{"formula": "single W adatom on Mo(110) with Pt in a quarter of its top layer", "xc": "DFT-PBEsol", "remark": "the same calculation in r2SCAN+rVV10 missed its lab check on metal adatoms; the added element's arrangement is assumed", "adsorption energy relative to the free atom (negative = bound) [eV]": -7.568}